DFT results

Gd$_2$LuGaO$_6$ in Cmc2$_1$, no. 36 was studied in DFT (r2SCAN), where its energy of formation equals -3.4 eV per atom.